Simulation summary

Sc23MoTeSe23S24 (P1); r2SCAN; shear modulus μ: 31 GPa; modulus of elasticity in tension: 79 GPa
TaIr₃Al₂ (#51); r2SCAN; crystal density: 15.38 g/cm³; energy relative to competing phases: 173 meV per atom; cohesive energy: 6.87 eV/atom; electronic density of states at the Fermi level N(EF): 0.48 per eV per atom